Computed values

Q: What does r2SCAN+rVV10 give for Si-La-B-O-N glass (cation ratio Si:La:B = 65:30:5, N/(N+O) = 0.15) (remark: a learned potential made the glass)?
A: The longitudinal sound velocity is 5.31 km s⁻¹ and the shear sound velocity is 2.98 km s⁻¹.

Q: What does r2SCAN+rVV10 give for CaBSiOx glass (Ca:B:Si = 38:37:25) (remark: a learned potential made the glass)?
A: The longitudinal sound velocity is 5.63 km s⁻¹ and the shear sound velocity is 3.06 km s⁻¹.

Q: What does r2SCAN+rVV10 give for Si-B-Al-O-N glass (cation ratio Si:B:Al = 71:20:9, N/(N+O) = 0.2) (remark: a learned potential made the glass)?
A: The longitudinal sound velocity is 6.64 km s⁻¹ and the shear sound velocity is 3.84 km s⁻¹.

Task: estimate the r2SCAN+rVV10 result for Si-B-O-N glass (cation ratio Si:B = 66:34, N/(N+O) = 0.13) (remark: a learned potential made the glass; the cells have voids).
Answer: longitudinal sound velocity 6.01 km s⁻¹ and shear sound velocity 3.48 km s⁻¹

Q: What does r2SCAN+rVV10 give for BSiCaOx glass (B:Si:Ca = 44:39:17) (remark: a learned potential made the glass)?
A: The longitudinal sound velocity is 5.21 km s⁻¹ and the shear sound velocity is 2.93 km s⁻¹.

Q: What does r2SCAN+rVV10 give for amorphous Si84B16 oxynitride with 83% N (remark: a learned potential made the glass)?
A: The longitudinal sound velocity is 9.52 km s⁻¹ and the shear sound velocity is 5.52 km s⁻¹.

Task: estimate the r2SCAN+rVV10 result for amorphous Si84Ba6B5Y5 oxynitride with 22% N (remark: a learned potential made the glass).
Answer: longitudinal sound velocity 5.91 km s⁻¹ and shear sound velocity 3.46 km s⁻¹

Q: What does r2SCAN+rVV10 give for amorphous Si51Ba31Ge11B7 oxide (remark: a learned potential made the glass)?
A: The longitudinal sound velocity is 4.38 km s⁻¹ and the shear sound velocity is 2.41 km s⁻¹.

Task: estimate the r2SCAN+rVV10 result for amorphous Si62Ca26B12 oxynitride with 41% N (remark: a learned potential made the glass).
Answer: longitudinal sound velocity 6.85 km s⁻¹ and shear sound velocity 3.85 km s⁻¹

Task: estimate the r2SCAN+rVV10 result for amorphous Al74Y16B10 oxynitride with 49% N (remark: a learned potential made the glass).
Answer: longitudinal sound velocity 7.68 km s⁻¹ and shear sound velocity 4.19 km s⁻¹

Task: estimate the r2SCAN+rVV10 result for amorphous Si65B26Al9 oxide (remark: a learned potential made the glass).
Answer: longitudinal sound velocity 5.54 km s⁻¹ and shear sound velocity 3.28 km s⁻¹